DFT results

- FeIr4Rh3 [C2/m], (010)-oriented surface, 5.4 Å thick: optB88-vdW electron work function 4.76 eV
- BaCo2Si2 [I4/mmm], (100)-oriented surface, 7.8 Å thick: v2-sregTM electron work function 2.78 eV
- BaRh2In [R-3m], (10-10)-oriented surface, 5.3 Å thick: r2SCAN+SOC electron work function 2.59 eV
- YAl, thin (001)-oriented layer, t ≈ 11 Å, outermost Al atoms replaced with Ga: r2SCAN electron work function 3.31 eV
- Nb3VTe8 [R-3m], 2D sheet, 3-layer stack: HSE06+D3(BJ) (remark: not the ground state; doubtful) electron work function 4.90 eV
- MgHf2C [R3m], (11-20) surface, 4.9 Å film: HSE06 electron work function 3.29 eV
- Mg4PdZn2 [R-3m], (0001)-oriented surface, 14.4 Å thick: PBEsol electron work function 3.43 eV
- Al2Cu, thin (010)-oriented layer, around 8 Å thick, {110} surface in the parent cubic setting, substitutional Ni on the outermost Cu sites: HISS+SOC electron work function 4.01 eV